Computed values

formula, symmetry, expt., functional, E_f [eV/atom]
Li₂O (lithium oxide), Fm3̄m, formation enthalpy = -596 kJ/mol (298 K), r2SCAN0, -2.01
CuAl2-type iron distannide, -, -, PBE, 0.01
Cs2CrTe2, Ibam, -, r2SCAN, -0.93
BiSrLi, P6₃/mmc, -, r2SCAN, -1.00
CuAgK₂Se₂, P4̄m2, -, r2SCAN, -0.73
AuLaO₃, C2/m, -, HSE06, -1.88
Cd₃CaNa₂, P6₃/mmc, -, PBE, -0.11
Cr₃Al₅Mn₄O₁₆, P2/m, -, r2SCAN+U, -2.77